According to r²SCAN, CoNiTe2O2 (space group #99) (+2.4% biaxial strain in the (001) plane) (remark: doubtful: the cells may be in different spin or electronic states, so their differences needn't come from the stated change) has a magnetization M of 0.8 μB/atom.